Simulation summary

Compound  Symmetry  Case  Theory  ΔV/V [%]
rhombohedral H4GeNCl3  #146  under 0.5 GPa  HSE06+D3  -4.517
TiP-type ZrAs  P63/mmc  at 5 GPa  DFT (r2SCAN)  -3.620
rhombohedral Ga5N2As3  #160  under 12 GPa  DFT (r2SCAN)  -9.908
BI3  P63/m  at 6 GPa  HSE06+D3  -34.80
rhombohedral InGa2AlO6  #148  under 2.5 GPa  DFT (r2SCAN)  -1.307
rhombohedral GaAlSb2  #160  under 1 GPa  DFT (r2SCAN)  -1.739
MoCl6  P-31m  at 1 GPa  HSE06+D3  -9.620
tetragonal Cs2TlVSe4  #121  under 2 GPa  DFT (r2SCAN)  -9.144